{"compound": "tetragonal BiIn2As", "space_group": "P-4m2, No. 115", "method": "r²SCAN+rVV10", "In–As nearest-neighbor distance [Å]": 2.69, "In–Bi nearest-neighbor distance [Å]": 2.86}